Computed values

wolframite-type MnMoO₄, (001) slab, film thickness 9.9 Å by GGA-PBE (remark: not the ground state) => net spin moment 0.83 μB/atom
rock-salt HfC (Fm3̄m) by GGA-PBE => unit cell dimension a 4.659 Å; vs expt.: a = 4.638 Å (fcc)
rhombohedral ZnSiN₂ (R3̄m) by PET-OMat-S (machine-learned potential) => mean atomic volume 8.8 Å3/atom
PdHg, (110) film, about 11 Å thick by WC => electronic density of states near the Fermi level (within about 0.2 eV) 0.349 states/eV per atom
Zr2Ga (I4/mcm), (101) surface, 4.2 Å film by GGA-PBEsol => calculated band gap 0.00 eV; vs expt.: bulk Zr2Ga (C16, I4/mcm): band gap 0 eV (a metal, no gap)
NaCl-type YBi, (001) slab, film thickness 6.3 Å by GGA-PBE => workfunction 3.96 eV
monoclinic NaAgH₂F₄ (C2/m), (010) slab, film thickness 8.8 Å by GGA-PBEsol => conduction band minimum below the vacuum level 3.09 eV
trigonal ScGaN₂ (P3m1), (112̄0) slab, film thickness 6.7 Å by HSE06 => conduction band minimum below the vacuum level 2.07 eV
zinc-blende GaN, (110) slab, film thickness 9.7 Å by LDA => conduction band minimum below the vacuum level 4.67 eV; vs expt.: GaN (P63mc): electron affinity 4 eV
YSeH (P-6m2), (11-20) surface, 7.6 Å film by PET-MAD-S 1.6 (machine-learned potential) => surface energy σ 1.03 J/m2
InLiO (P4/mmm), (110) surface, 4.1 Å film by LDA => surface energy σ 0.68 J/m2
rhombohedral NiZnSe₂ (R3̄m), gallium dopant on a zinc site (Ga(Zn)), -1.6% (0001) biaxial strain ({111} of the parent cubic lattice), 1 out of 7 replaced by GGA-PBE => electronic density of states near the Fermi level (within about 0.4 eV) 0.597 states/eV per atom
rhombohedral Sn₃SeS₅ (R3) by HSE06 => calculated band gap 1.86 eV
trigonal Cd₂HgSeTe₂ (P3m1), silver dopant on a cadmium site (Ag(Cd)) (next to 1 Se and 3 Te), 1-in-8 replacement by r²SCAN => unit cell dimension a 4.525 Å, lattice parameter c 11.16 Å, average distance from the dopant site to its 4 nearest neighbors 2.716 Å, ΔV/V (per-atom volumes) -1.168 %
WTe₂, molybdenum dopant on a tungsten site (Mo(W)) in a sheet, 1-in-12 replacement by HSE06 => conduction band minimum below the vacuum level 3.34 eV
Fe, (001) slab, t ≈ 9 Å, outermost Fe atoms replaced with Co by GGA-PBE => net spin moment 2.26 μB/atom